Simulation summary

YScAl2N4 [C2/m, #12], +2.4% (010) biaxial strain, out-of-plane dimension fixed by r2SCAN meta-GGA => average nearest-neighbor distance 2.111 Å, shortest center-to-vertex distance in the N coordination polyhedron 2.048 Å, longest N–X distance (X = first-shell neighbor) 2.615 Å
TiAuAl [P-62m, #189], with the lattice vectors of TiIrAl by DFT (PBEsol) => average nearest-neighbor distance 2.616 Å, average distance from the Au site to its 11 nearest neighbors 2.706 Å
ScZrRuFe [F-43m, #216], -2.25% (001) biaxial strain, out-of-plane dimension fixed by r2SCAN meta-GGA => average nearest-neighbor distance 2.712 Å, shortest center-to-vertex distance in the Sc coordination polyhedron 2.712 Å, longest Sc–X distance (X = first-shell neighbor) 2.712 Å
W2Al [I4/mmm, #139], with the lattice vectors of V2Al by r2SCAN meta-GGA => average nearest-neighbor distance 2.609 Å, average distance from the W site to its 14 nearest neighbors 2.804 Å
CsPdCl3 [C2/m, #12], with the lattice vectors of CsPdBr3 by HSE06 hybrid DFT => average nearest-neighbor distance 2.578 Å, d_avg (Cl site to first-shell neighbours) 2.310 Å
monoclinic HfO2 [P21/c], +1.5% shear strain between [100] and [010] by r2SCAN meta-GGA => average nearest-neighbor distance 2.073 Å, shortest center-to-vertex distance in the O coordination polyhedron 2.030 Å, longest O–X distance (X = first-shell neighbor) 2.263 Å
Be2Sn2PAs3 [C2, #5], +3% (001) biaxial strain, out-of-plane dimension fixed by HSE06 hybrid DFT => average nearest-neighbor distance 2.355 Å, shortest center-to-vertex distance in the Be coordination polyhedron 2.254 Å, longest Be–X distance (X = first-shell neighbor) 2.345 Å
SrCu3Si2 [P6/mmm, #191], with the lattice vectors of SrPt3Si2 by r2SCAN meta-GGA => average nearest-neighbor distance 2.628 Å, average distance from the Cu site to its 4 nearest neighbors 2.495 Å
Zn4S2SeTe [Pm, #6], +1.6% [100] uniaxial strain, lateral dimensions fixed by r2SCAN meta-GGA => average nearest-neighbor distance 2.404 Å, shortest center-to-vertex distance in the Te coordination polyhedron 2.587 Å, longest Te–X distance (X = first-shell neighbor) 2.637 Å
Ag2PtCuAl2 [C2, #5], with the lattice vectors of Ir2PtCuAl2 by r2SCAN meta-GGA => average nearest-neighbor distance 2.538 Å, average distance from the Ag site to its 12 nearest neighbors 2.742 Å
ZrRhPdAu [Pmmm, #47], +1.6% [010] uniaxial strain, lateral dimensions fixed by r2SCAN meta-GGA => average nearest-neighbor distance 2.799 Å, shortest center-to-vertex distance in the Zr coordination polyhedron 2.799 Å, longest Zr–X distance (X = first-shell neighbor) 2.941 Å
ordered Ta0.5Nb0.5Pt [C2/m, #12], +2.4% (001) biaxial strain, out-of-plane dimension fixed by r2SCAN meta-GGA => average nearest-neighbor distance 2.841 Å, shortest center-to-vertex distance in the Pt coordination polyhedron 2.838 Å, longest Pt–X distance (X = first-shell neighbor) 2.972 Å
AgCuGa2S2Te2 [C2], on the lattice of AgCuIn2S2Te2 by r2SCAN meta-GGA => average nearest-neighbor distance 2.522 Å, average distance from the Ga site to its 4 nearest neighbors 2.556 Å
NiGe [P4/nmm], on the lattice of NiSi by r2SCAN meta-GGA => average nearest-neighbor distance 2.286 Å, average distance from the Ge site to its 10 nearest neighbors 2.485 Å
LuCu2In [Fm-3m, #225], with the lattice vectors of LuAu2In by r2SCAN meta-GGA => average nearest-neighbor distance 2.972 Å, average distance from the Cu site to its 8 nearest neighbors 2.972 Å
HgGa4Bi4Te [R3m, #160], with the lattice vectors of HgGa4Sb4Te by r2SCAN meta-GGA => average nearest-neighbor distance 2.666 Å, average distance from the Bi site to its 4 nearest neighbors 2.682 Å